| formula | symmetry | case | method | remark | result |
|---|---|---|---|---|---|
| MnPd3PtZn3 | Pmmm | - | PET-OMat-S (machine-learned potential) | - | G_VRH 52.75 GPa; Young's modulus E in the Hill approximation 140.9 GPa; highest Gamma-point phonon wavenumber of the calculated cell 215.8 1/cm; mixing enthalpy with respect to Pmmm MnPd4Zn3 and Pmmm MnPt4Zn3 -11.35 meV/atom; VRH Poisson's ratio 0.335; polycrystalline longitudinal sound velocity 4.429 km s⁻¹ |
| tetragonal Ba3Mg4La | P4/mmm | Ca_La, on 1 of 4 sublattice sites | DFT (r2SCAN) | - | unit-cell parameter a 4.247 Å; cell parameter along the c axis 17.34 Å; mean dopant-site bond length (CN = 8) 3.455 Å; atomic volume change ΔΩ/Ω_0 0.258 % |
| CaInF6 | - | (001) film, about 13 Å thick, with Br for the outermost F | SG4 | - | work function φ 7.57 eV |
| cubic Cs2CdSnCl6 | Fm-3m | Br_Cl, on 1 of 18 sublattice sites | hybrid DFT (HSE06) | doubtful: it includes the strain energy of another functional's geometry | substitutional energy 0.32 eV |
| HfAuN | - | (010)-oriented slab, about 10 Å thick, orientation given in the ordered crystal's axes, with silver in place of the outermost gold | hybrid DFT (HSE06) | - | theoretical electronic band gap 0.00 eV |
| half-Heusler TiIrAs | - | (110) facet, film 4.2 angstroms in thickness | r²SCAN+SOC | - | CBM depth below vacuum 3.96 eV |
| orthorhombic Ta6NbMo | Cmmm | neutral Nb_Ta (next to 8 Ta), 32-atom cell, chemical potentials of the pure elements | DFT (r2SCAN) | - | defect formation energy -0.02 eV |
| orthorhombic SnPbCd8Se2Te8 | Cmmm | - | DFT (r2SCAN) | - | formation energy -0.43 eV per atom |
| orthorhombic HfVSn2O8 | Immm | - | PBEsol+U | - | theoretical electronic band gap 1.65 eV |
| A15 Ta3Au | - | Sn_Au, on 1 of 16 sublattice sites | DFT (r2SCAN) | - | unit-cell parameter a 5.214 Å; mean dopant-site bond length (CN = 12) 2.894 Å; atomic volume change ΔΩ/Ω_0 0.289 % |
| orthorhombic zinc aluminate (ZnAl2O4) | Cmcm | - | SevenNet-0+D3(BJ) (machine-learned potential) | - | Debye characteristic temperature from elastic data 599.7 K |
| orthorhombic Y5Ni2Sn | Fmmm | neutral V_Y (14-fold site), 32 atoms per supercell | DFT (r2SCAN) | - | mean outward relaxation of the nearest neighbours around the defect -0.046 Å; maximum change in position of a host atom 0.207 Å |